First-principles data

Within RPBE, the (101) facet of PbCu2TeSe2 (Imm2, No. 44) is found to have an adsorption energy of atomic oxygen at the GGA-RPBE level of 1.34 eV, a ΔE_ads(CO) at the RPBE level of -0.43 eV and a relative adsorption energy Ead(O) − Ead(CO) at the RPBE level of 1.77 eV.

The (110) surface of HfTaNb (P4/nmm) (slab: large) was studied in RPBE, where its adsorption energy of atomic oxygen at the GGA-RPBE level equals -2.76 eV.

The (10-10) facet of Hf3Ir2In3 (P-62m, No. 189) was studied in RPBE, where its adsorption energy of atomic oxygen at the GGA-RPBE level equals -2.19 eV, its adsorption energy of atomic nitrogen at the GGA-RPBE level equals -1.21 eV and its ΔE_N* − ΔE_O* (RPBE) equals 0.985 eV.

Within RPBE, the (001) facet of BaMg5Ga3 (Cmcm, No. 63) (slab: large) is found to have an adsorption energy of atomic oxygen at the GGA-RPBE level of -1.70 eV.